Simulation summary

r²SCAN+rVV10 predicts that monoclinic GaInB2N4 in Cm, no. 8 has a calculated smallest direct gap of 2.276 eV.
DFT-PBE gives Ba2NbSnO6 in P4/mmm (+1.6% biaxial strain in the (110) plane) a unit-cell edge length a of 4.207 Å, a cell length c of 8.580 Å, a mass per unit volume of 6.370 g/cc, an average nearest-neighbor distance ⟨d_NN⟩ of 2.231 Å, a shortest Ba–X distance (X in the first shell) of 2.942 Å and a d_max from Ba to its first coordination shell of 3.018 Å.
DFT-PBE predicts that HfGeO4 in P-4m2 has a calculated E_g of 1.1 eV.
PET-MAD-S 1.6 (machine-learned potential) gives orthorhombic PbVCSn in Pmm2, no. 25 a softest optical mode frequency at q = 0 (negative if unstable) of -52.17 cm⁻¹.